When triclinic Gd$_{3}$CuO$_{6}$ (P$\bar{1}$, #2) (temperature: 300) is calculated with Boltzmann equation in r2SCAN+U (remark: without scattering by spins), the mean phonon thermal conductivity κ$_{ph}$ at 300 K calculated using r2SCAN with a Hubbard U correction is 3.45 W/(m·K), the minimum over directions of the lattice thermal conductivity κ$_{l}$ at 300 K from Boltzmann transport using r2SCAN with a Hubbard U correction is 3.04 W/(m·K) and the κ$_{L}$,max/κ$_{L}$,min at 300 K from the r²SCAN+U phonon BTE is 1.27. When monoclinic CuHgMn$_{2}$O$_{6}$ (C2/m, #12) (temperature: 300) is calculated with Boltzmann equation in r2SCAN+U (remark: without scattering by spins), the mean phonon thermal conductivity κ$_{ph}$ at 300 K calculated using r2SCAN with a Hubbard U correction is 20.9 W/(m·K), the minimum over directions of the lattice thermal conductivity κ$_{l}$ at 300 K from Boltzmann transport using r2SCAN with a Hubbard U correction is 15.70 W/(m·K) and the κ$_{L}$,max/κ$_{L}$,min at 300 K from the r²SCAN+U phonon BTE is 1.57. When orthorhombic LaMoO$_{3}$ (Pnma, #62) (temperature: 300) is calculated with Boltzmann equation in r2SCAN+U (remark: without scattering by spins), the mean phonon thermal conductivity κ$_{ph}$ at 300 K calculated using r2SCAN with a Hubbard U correction is 5.26 W/(m·K), the minimum over directions of the lattice thermal conductivity κ$_{l}$ at 300 K from Boltzmann transport using r2SCAN with a Hubbard U correction is 5.05 W/(m·K) and the κ$_{L}$,max/κ$_{L}$,min at 300 K from the r²SCAN+U phonon BTE is 1.08.